Computed values

We ran RPBE//rev-vdW-DF2 on the surface reaction MoO<sub>2</sub>Cl<sub>2</sub>(a) → MoOCl<sub>2</sub>(a) + O(a) on the Si termination of tetragonal MoSi<sub>2</sub>(112) in the presence of 7.3 preadsorbed O atoms per nm² (1.24 nm² surface supercell) (remark: the surface itself rearranges; an adsorbed state may be short-lived; it may split as it lands; the layer has a lower arrangement that the search missed; may include a further rebuilding of the surface; only an estimate, as no saddle converged) and found that its E<sub>a</sub> from the adsorbed reactant is 0.25 eV. When the elementary step CH<sub>4</sub>* → CH<sub>3</sub>* + H* at the Ni/Si-terminated (111) surface of NiSi is calculated with rev-vdW-DF2 (remark: this method missed its lab check), the E<sub>a</sub> from the adsorbed reactant is 1.20 eV and the transition-state energy relative to the gas-phase reactant is 1.05 eV.